- CoNi3Se2S2 (Cmm2), 1/1 superlattice: r2SCAN+rVV10 E_f -0.38 eV/atom
- VPdAu (Pmmm), 1 + 1 superlattice: SevenNet-l3i5 (machine-learned potential) E_f -0.14 eV/atom
- Cd2Ga2O5 (R3m): MACE-MPA-0 (machine-learned potential) E_f -1.51 eV/atom
- Ca4Mg3Cd (Im-3m): mBEEF (remark: doubtful: it includes the strain energy of another functional's geometry) E_f -0.15 eV/atom
- Li2MnBr4 (Cmmm): SevenNet-l3i5 (machine-learned potential) E_f -1.32 eV/atom
- Ti3Ag3Pt2 (R-3m), 1/1 superlattice: MS2 (remark: doubtful: it includes the strain energy of another functional's geometry) E_f -0.21 eV/atom
- chalcopyrite ZnSiP2: GGA-PBEsol E_f -0.31 eV/atom; vs measured: formation enthalpy = -123.9 kJ/mol, or -0.321 eV/atom
- V6AlGa (P-4m2), 2/2 superlattice: PET-OMat-S (machine-learned potential) E_f -0.16 eV/atom